Simulation summary

SnGeSSe (space group P21/m), -1% biaxial strain in the (001) plane | r2SCAN+rVV10 | lattice parameter a 4.400 angstrom | unit-cell edge length b 3.859 angstrom | unit-cell parameter c 11.27 angstrom | ρ 5.249 g cm⁻³ | average nearest-neighbor distance 2.520 angstrom | d_min(Ge–first shell) 2.432 angstrom
Mg2CoAl (space group P63/mmc) | TPSS | formation enthalpy -0.02 eV per atom